ωB97M-V//ωB97X-D3(BJ) run on the gas-phase dissociation TaO2H⁻ → Ta(O)H⁻ + O (remark: not checked against measurements) finished: reaction energy for dissociation at 0 K = 8.01 eV
r²SCAN+rVV10 run on wurtzite ZnO with Mg on 8.33% of the cation sites, stress-free, one quasi-random Zn44Mg4O48 cell, lowest unconstrained path found for polarization reversal in 48 formula units finished: volume per cation at the transition state = 23.91 Å3, axial ratio c/a at the transition state = 1.605, calculated band gap E_g (at the transition state) = 1.4 eV
ωB97M-V/SMD//B3LYP-D4 with no outer waters run on [Cu(NO3)(OH)]− in water, linear, singlet, ligand bound by 1 O; ligand, in any protonation state: nitrate finished: Wiberg bond order between copper and the coordinating oxygen of the ligand = 0.21, copper–hydroxo Wiberg bond order (WBO) = 0.31
PBE0-D3(BJ)//ωB97X-D3(BJ) run on electron-impact ion-pair formation from gas-phase C2H5Br yielding CH2Br⁺ and CH3⁻, parent molecule: bromoethane (remark: not checked against measurements) finished: reaction threshold energy from thermochemistry at 0 K = 12.52 eV
transition-state theory on ωB97M-V//r²SCAN+rVV10 run on amorphous Si2N2O (1.7 NH2/nm², 3.4 OH/nm², 3.4 NH/nm²), reaction O-H* + SiH3Me → O-SiH2Me* + H2 (SiH3Me = methylsilane), in-plane cell area 1.18 nm², pressure of the gas 10 Pa (remark: r2SCAN+rVV10 missed its lab check on sticking probabilities; its edge-sharing tetrahedra may be unusually reactive; one patch of a glass that a learned potential made; the slab has a lower form) finished: log10 of the net rate per site in s⁻¹ at 150 °C, ignoring competing reactions = -11.8, log10 of the net rate per site in s⁻¹ at 250 °C, ignoring competing reactions = -9.5, log10 of the net rate per site in s⁻¹ at 350 °C, ignoring competing reactions = -7.8, log10 of the net rate per site in s⁻¹ at 450 °C, ignoring competing reactions = -6.6
LAK on r²SCAN geometries run on amorphous ternary oxide containing indium and gallium in a mole ratio of 2 to 1, O atom (bonded to 3 In and 1 Ga; 2.72 Å from the defect) at interstitial H (charge -1; as H on metal; nearest metals In at 1.9 Å, In at 2.0 Å, In at 2.4 Å, Ga at 2.7 Å and Ga at 3.2 Å) (remark: such values missed their lab check; a learned potential made the glass; usually not the lowest form at this charge) finished: ¹⁷O quadrupole coupling constant (C_Q) = -3.26 MHz
r2SCAN run on non-crystalline In–Ga–Zn oxide with [In]:[Ga]:[Zn] = 2:1:2, 91 O atoms, defect-free, melt-quenched sample 3 (remark: such values missed their lab check; a learned potential made the glass) finished: average absolute nuclear quadrupole coupling constant C_Q of ¹⁷O across all sites = 3.12 MHz, magnitude of the ¹⁷O quadrupole coupling constant C_Q averaged over the 28 atoms with 3 metal nearest neighbors = 4.46 MHz, magnitude of the ¹⁷O quadrupole coupling constant C_Q averaged over the 62 atoms with 4 metal nearest neighbors = 2.52 MHz
r²SCAN+rVV10 run on one H2 molecule on free-standing graphene with a divacancy whose 4 rim atoms are replaced by O (remark: r2SCAN+rVV10 missed its lab check on the few such cases measured) finished: E_TS − E_sheet − E_gas for permeation = 2.14 eV, E(physisorbed system) − E(clean surface) − E(free adsorbate) = -0.066 eV, penetration barrier relative to the physisorption minimum = 2.20 eV
a collision-limit estimate on ωB97M(2)//PBE0-D3(BJ) run on the gas-phase reaction TeH(NEtMe) → TeH + NEtMe (remark: not checked against measurements; spin-orbit coupling is treated only roughly) finished: maximum possible log10 k∞ at 200 °C, k∞ in s⁻¹ = -1.1, maximum possible log10 k∞ at 300 °C, k∞ in s⁻¹ = 2.2, maximum possible log10 k∞ at 400 °C, k∞ in s⁻¹ = 4.5
LAK on r²SCAN geometries run on non-crystalline In–Ga–Zn oxide with [In]:[Ga]:[Zn] = 1:3:2, O atom (neighbours Ga at 1.93 Å (which has 4 O), Ga at 1.96 Å (4 O), Ga at 1.99 Å (4 O), In at 2.44 Å (4 O); 2.37 Å from the defect) at an O vacancy holding two H (charge 0; as two H on metals; the missing O was bonded to 2 In and 1 Ga; nearest metals In at 1.8 Å, Ga at 1.8 Å, In at 2.3 Å, Ga at 3.1 Å and Ga at 3.2 Å) (remark: such values missed their lab check; a learned potential made the glass) finished: ¹⁷O quadrupole coupling constant (C_Q) = 3.60 MHz, electric field gradient asymmetry parameter = 0.41
r²SCAN + defect scattering theory run on Mo3Al [Pm-3n, #223], W on the Mo site (W(Mo)) (remark: not checked against measurements; spin-orbit coupling would change it) finished: residual resistivity increase per at.% of defects, dilute limit = 0.240 μΩ cm per at.%
LDA run on aluminum- and cerium-doped Pca2_1 HfO2 with the two dopants on 6.25% and 3.12% of the cation sites respectively and 1.56% of the O sites vacant for charge compensation, stress-free, Hf29Al2CeO63 SQS supercell, one configuration (remark: not checked against measurements) finished: a lattice parameter = 5.175 Å, b-axis length = 4.974 Å, lattice parameter c = 4.988 Å
transition-state theory on rev-vdW-DF2//r²SCAN+rVV10 run on bare Ru(0001) surface, reaction RuO4 → RuO3* + O* at a full inhibitor layer of butanal (bound by butanal → C4H7O* + ½ H2; 3.8 per nm²), in-plane cell area 1.57 nm², pressure of the gas 10 Pa (remark: not checked against measurements; from a constrained structure, not a true saddle; the adsorbed precursor is ionized, so this holds only at about one per cell; the inhibitors move aside, over an unknown barrier; the rate leaves out the wait in a deeper state, so may be far too fast; the top may be a constrained point on the way into the layer; with estimated vibrations) finished: activation energy for reaction out of the adsorbed state from the Arrhenius equation at 250 °C = 0.70 eV, log10(k/s⁻¹) from the adsorbed state at 250 °C = 5.3
HSE06 run on H interstitial in 2:1:1 (In:Ga:Zn) amorphous In-Ga-Zn oxide, 1-In environment, 4-site mean (remark: a learned potential made the glass; not checked against measurements; in r2SCAN it would probably ionise first at some sites) finished: min. hopping barrier (single hop), H moving among metals, charge state -1 = 0.68 eV
CCSD(T)//ωB97X-D3(BJ) run on the gas-phase dissociative ionization e⁻ + AsH2(iPr) → AsH2⁺ + iPr + 2 e⁻ (remark: not checked against measurements) finished: reaction threshold energy from thermochemistry at 0 K = 11.81 eV
r²SCAN+rVV10 run on clean (001) face of TiSi2 in the C54 structure, surface Ti atom (bonded to 8 Si, and to F of the adsorbate; 0.1 Å above the adsorbate-free surface's top heavy atom; one of 4 alike) beside reacted MoF6 (split into F4Mo (on Si and Ti) and 2 × F (on Ti)), 0.64 nm⁻² coverage (remark: the thin slab distorts; the surface is metastable, as it has a lower form; other products may be lower) finished: shortest Ti-Si bond distance = 2.60 Å, distance from Ti to its farthest bonded Si neighbor = 2.87 Å, surface–adsorbate Ti–F bond length = 1.98 Å
r²SCAN+rVV10 run on vacant Ti site in freestanding monolayer TiS3 finished: charge state with the lowest formation energy at midgap E_F = 0.00 e
HSE06 run on bismuth atom replacing sulfur in a free-standing 1T-SnS2 monolayer (remark: such sites, shapes and spins missed their lab check) finished: N_↑ − N_↓ (q = +2) = 1 μ_B, nearest-neighbor Bi–S distance in charge state +2 = 2.60 Å, atomic charge of Bi by Bader partitioning, total charge +2 = 0.57 e, N_↑ − N_↓ (q = +1) = 0.0 μ_B, nearest-neighbor Bi–S distance in charge state +1 = 2.57 Å, Bi atom height h relative to the outer atomic plane of the sheet at charge +1 = 0.55 Å
ωB97M-V/SMD//B3LYP-D4 run on second transition state in the aqueous cleavage of the Si-N bond of SiF3-N(SiH3)2 (a cluster model of silicon nitride) by OH⁻ with N(CH3)4⁺, 3 further explicit waters, etchant at 1 mol/L, its parts already together, associative path; at this point: Si-N breaks and 2 H transfers finished: Wiberg bond order between the central Si and the leaving N = 0.46, partial charge on the central Si from IAO population analysis = 1.97 e, IAO partial charge of the leaving nitrogen atom = -1.19 e
r²SCAN+rVV10 run on amorphous SiO2 surface with an OH density of 4.1 nm⁻², bis(2,4-dimethylpentadienyl)ruthenium adsorbed on a full inhibitor layer of acetic acid (bound by AcOH + OH* → C2H3O2* + H2O; 3.4 per nm²), 1.45 nm² surface unit cell (remark: one patch of a glass that a learned potential made; the slab has a lower form) finished: closest approach of the molecule's H to any surface Si atom = 2.75 Å, height of the precursor's Ru relative to the undisturbed layer's topmost non-H atom = 1.5 Å, Bader charge of the adsorbate = 0.02 e
r²SCAN+rVV10//rev-vdW-DF2 run on CH3CH2CH2CH3* → CH3CH2CH2CH2* + H* on Al/Ir-terminated IrAl(110) (remark: the same calculation in rev-vdW-DF2 missed its lab check) finished: intrinsic activation energy of the surface step, from the adsorbed reactant = 0.53 eV, apparent activation energy relative to the gas-phase reactant = 0.03 eV
transition-state theory on RPBE//r²SCAN+rVV10 run on 4H-SiC(0001) surface with each topmost Si atom capped by one OH, etch step (*C)3Si(OH) + HBr(g) → (*C)2SiBr(OH) + *CH (HBr breaking the Si-C back bond), 0.98 nm² supercell (remark: r2SCAN+rVV10 missed its lab check on barriers; on the hexagonally stacked one of this polytype's two terraces) finished: log₁₀ of the barrier-crossing rate (s⁻¹ per free site) from the gas phase at 25 °C and 1 Torr = -71.4, log₁₀ of the barrier-crossing rate (s⁻¹ per free site) from the gas phase at 250 °C and 1 Torr = -39.9, log₁₀ of the barrier-crossing rate (s⁻¹ per free site) from the gas phase at 600 °C and 1 Torr = -23.1
r2SCAN run on asymmetric 44.4° grain boundary (1 -11 5)/(-1 -1 1) (Σ21) in CsCl-type RhAl finished: excess volume divided by interface area, δV = 0.42 Å, nearest-neighbor Al-Al distance (shortest) = 2.51 Å, shortest Al–Rh interatomic distance = 2.31 Å, nearest-neighbor Rh-Rh distance (shortest) = 2.66 Å
LAK on r²SCAN geometries run on non-crystalline In–Ga–Zn oxide with [In]:[Ga]:[Zn] = 3:1:1, Ga atom (bonded to 4 O; to 5 O without the defect; 2.01 Å from the defect) at an O vacancy (charge +2; the missing O was bonded to 1 In and 2 Ga; nearest metals Ga at 2.0 Å, In at 2.1 Å, Ga at 2.3 Å, Zn at 2.7 Å and In at 3.4 Å) (remark: such values missed their lab check; a learned potential made the glass) finished: C_Q(⁷¹Ga) = 27.9 MHz
HSE06 run on a Si vacancy near the interface of HfO2/SiO2 on Si0.75Ge0.25(001) strained to Si, 1.7 Å into the Si0.75Ge0.25 from interface 1, the upper (001) face of Si0.75Ge0.25 against SiO2, at a site bonded to 1 Ge + 3 Si (remark: one site in one model; a nearby site is lower; a lower state of another sort isn't counted; includes a wider rearrangement of the stack; not converged with the cell's size; an unsure charge correction; this method missed its lab check) finished: 0/-4 CTL relative to the Si0.75Ge0.25 VBM = 0.09 eV, trap level (0/-4) below E_C of Si0.75Ge0.25 = 0.82 eV, (0/-4) charge transition level above the a-SiO2 VBM = 4.31 eV, thermodynamic transition level (0/-4), energy below the conduction band minimum of amorphous SiO2 = 3.16 eV, (0/-4) charge transition level above the a-HfO2 VBM = 3.55 eV, thermodynamic transition level (0/-4), energy below the conduction band minimum of amorphous HfO2 = 2.00 eV
LC-ωPBE-D3(BJ)/SMD//B3LYP-D4 with no outer waters run on the aqueous conversion of [FeCl2(H2O)4] (octahedral, quintet) to [FeCl2(H2O)2] (tetrahedral, quintet), balanced by liquid water (remark: not checked against measurements) finished: standard-state Gibbs free energy change (25 °C) = -16.2 kJ mol⁻¹
HSE06-D3(BJ)//r²SCAN+rVV10 run on hydroxylated monoclinic HfO2(-111) with 2.3 terminal and 2.3 bridging OH/nm², reaction O-H* + O-ZnEt* → (O)2Zn* + C2H6 (later ligand exchange; following O-H* + ZnEt2 → O-ZnEt* + C2H6; the grafted Zn is bonded to one O and one OH of the surface), surface cell area 1.31 nm² (remark: r2SCAN+rVV10 missed its lab check on barriers) finished: activation energy E_a = 1.81 eV, reverse activation energy from the adsorbed products = 0.93 eV
r2SCAN run on SiGe (F-43m) with C on 6.25% of the Ge sites (1.5×10²¹ cm⁻³), ordered alloy, periodic array of neutral dopants, at the undoped r2SCAN lattice, no spin-orbit coupling (remark: not checked against measurements) finished: CB velocity ratio (doped/undoped, corrected for zone folding, at the E_F expected for 1 e⁻ per dopant) = 0.95, retained spectral weight (unfolded conduction band, at the level for 1 electron/dopant) = 87 %, C contribution to the conduction band at the energy reached by filling it with one electron per dopant = 2.9 %, projected weight of the undoped conduction band on the atom to be replaced, at the level one electron per dopant would reach = 3.2 %
ωB97X-D3(BJ) run on the gas-phase protolysis B(CH3)3 + HCl → BCl(CH3)2 + CH4 finished: R_B–C (reacting bond in reactant 1) = 1.58 Å, Mayer's bond order for the reacting boron-carbon bond in the first-listed reactant = 1.19, Hirshfeld charge q_B in reactant 1 = 0.20 e, separation between the H and Cl atoms of the second reactant's reacting bond = 1.28 Å, Mayer bond order of the reacting H-Cl bond in the second reactant = 0.99
HSE06 ΔSCF run on nitrogen-containing SiO2 on the ±(0001) surfaces of 4H-SiC, Si atom (bonded to 3 O at 1.64 to 1.65 Å and 1 Si at 2.53 Å; 1.3 Å from the defect's centre; 5.8 Å into the amorphous SiO2 from the interface at the C face (000-1) of 4H-SiC) at an O vacancy (charge 0; 5.4 Å into the amorphous SiO2 from the interface at the Si face (0001) of 4H-SiC) in a stack (remark: atoms' shifts narrowly missed their lab check; one small model of the interface; the frozen core made Si's shifts 12% too large in test molecules; includes this model's interface dipole) finished: Si 2p XPS chemical shift from the mean binding energy in the defect-free 4H-SiC interior = 2.09 eV
LAK on r²SCAN geometries run on non-crystalline In–Ga–Zn oxide with [In]:[Ga]:[Zn] = 5:1:3, O atom (bonded to 2 In and 1 Ga; 3.47 Å from the defect) at an O vacancy (charge 0; the missing O was bonded to 2 In, 1 Ga and 1 Zn; nearest metals In at 1.6 Å, In at 2.0 Å, Zn at 2.5 Å, Ga at 2.8 Å and Zn at 3.6 Å) (remark: such values missed their lab check; a learned potential made the glass) finished: ¹⁷O quadrupole coupling constant (C_Q) = 4.86 MHz
ωB97M-V/C-PCM//B3LYP-D4 run on Si–Ge bond oxidation in SiH(SiH3)2-GeH3 (SiGe model cluster) by aqueous HO2⁻, 3 additional explicit water molecules, 1 M etchant, stepwise oxidation (remark: this method missed its lab check) finished: Gibbs free energy of the reactant complex relative to the separated reactants at 25 °C = 25.2 kJ mol⁻¹, Gibbs energy of activation Δ‡G for TS1 measured from the isolated reactants (formation of the Si-O bond, 25 °C) = 27.2 kJ mol⁻¹, ΔG(separated reactants → intermediate adduct) at 25 °C = 1.7 kJ mol⁻¹, G(TS2) − G(separated reactants) at 25 °C (TS2: Ge–O formation, Si–Ge and O–O cleavage, H transfer) = 41.2 kJ mol⁻¹, ΔG(separated reactants → product complex) at 25 °C = -402.1 kJ mol⁻¹